Computed values

* Sc3ZrO in Cm, #8, neutral missing O atom (v_O) (next to 6 Sc), 30-atom cell, from the pure elements: HSE06 hybrid DFT (remark: doubtful: it includes the strain energy of another functional's geometry) formation energy 5.94 eV
* TiV2 (110) surface in I4/mmm, #139, 8.6 Å film: r²SCAN+D3(BJ)-ATM near-Fermi-level density of states (DOS, window half-width ≈ 0.2 eV) 1.467 states/eV per atom
* Sc2IrPd3Si4 in C222, Ag substituting for Pd (4-fold site), 1 in 9: PET-OMat-S (machine-learned potential) substitution energy 1.89 eV
* In2CrAlO6 in R3, #146: r2SCAN meta-GGA largest local magnetic moment (spin contribution) 2.567 Bohr magnetons